Calculations on Hf$_{0.5}$Zr$_{0.5}$O$_{2}$:Sr (Pca2₁, 6.25% cation-site substitution, 3.12% of O sites vacant for charge balance) ((001) film at -2% biaxial strain, one quasi-random Hf15Zr15Sr2O62 cell, single domain, axis 1 the long one and 3 along the polarization as counted from fluorite) with DFT-LDA (remark: not checked against measurements; functionals disagree widely) yield a d$_{33}$,f along the film normal of -3.46 pm/V.

Calculations on $\mathrm{B_{Si}}$-$\mathrm{H_{i}}$ in sinoite (disilicon dinitride oxide) (charge 0, C1 symmetry) with PBEsol at r2SCAN's lattice yield a hydrogen–oxygen bond distance in the defect center of 0.974 Å, a d(H···N) from the defect H to the closest acceptor it faces of 2.435 Å and an average distance between the defect B atom and 3 neighboring N atoms of 1.487 Å.

With PBE0-D3(BJ)//ωB97X-D3(BJ), we obtain for the gas-phase DEA reaction SiHClBrI + e⁻ → SiHClI⁻ + Br (remark: not checked against measurements) a minimum energy thermochemically required for the reaction at 0 K of 1.31 eV.

With rev-vdW-DF2, we obtain for the reaction Mo(NH)(CO)2* → Mo(CO)2* + NH* on Mo/N-terminated β-Mo2N(001) (remark: this method puts whole depositions too far uphill; the surface itself rearranges) a reaction energy E$_{rxn}$, non-interacting separate adsorbates of -0.48 eV.

Calculations on Pt_Ti substitutional defect in amorphous TiN (mean over sites) with PBEsol on r2SCAN geometries (remark: not checked against measurements; a learned potential made the glass; sites were chosen for an easy hop of the host's atom) yield a hopping barrier to a neighbouring vacant Ti site of 0.39 eV.

With ωB97M-V//PBE0-D3(BJ) in PySCF, we obtain for the gas-phase reaction PH2(OEt) → PH + EtOH (remark: not checked against measurements; the products need a change of spin) a single-step barrier height in enthalpy at 298 K of 267.4 kJ/mol.

With HSE06 on r2SCAN geometries, we obtain for a Zn atom (neighbours O at 1.87, 1.96, 2.01 and 2.07 Å; nearest metal Ga at 2.76 Å; 3.25 Å from the defect) at interstitial H (charge 0; as H on metal; nearest metals Zn at 1.8 Å, Zn at 1.9 Å, Zn at 3.0 Å, Ga at 3.2 Å and Zn at 3.3 Å) in amorphous Ga-Zn-O with Ga:Zn = 1:1 (remark: a learned potential made the glass; the structure isn't a minimum in HSE06; this form is never the stable one in HSE06) a s-projected atomic spin population (PAW sphere) of -0.001 electrons, an α minus β p-electron population in the atom's PAW sphere of -0.001 electrons and a d-projected spin population within the atomic PAW sphere of 0.003 electrons.

With transition-state theory on RPBE//r2SCAN+rVV10, we obtain for the etch step (*Ge)(*Si)Si(OH)2 + H2O(g) → (*Ge)Si(OH)3 + *SiH (H2O breaking the Si-Si back bond; once the site has reacted with 1 H2O) on (100)-oriented Si$_{0.5}$Ge$_{0.5}$ with a 2×1 surface whose dimer atoms each carry one H (at the Si that starts bonded to O at 1.64, O at 1.65, Si at 2.36 and Ge at 2.41 Å, whose 2.36 Å bond breaks, 1.22 nm² cell) (remark: r2SCAN+rVV10 missed its lab check on barriers; one random arrangement of the alloy) a log10 of the reaction rate per free site in s⁻¹ from the gas phase at 1 Torr and 25 °C of -20.4, a log10 of the reaction rate per free site in s⁻¹ from the gas phase at 1 Torr and 250 °C of -10.9, a log10 of the reaction rate per free site in s⁻¹ from the gas phase at 1 Torr and 600 °C of -5.8 and a log base 10 of the per-second reaction rate constant of the adsorbed species at 25 °C of -12.4.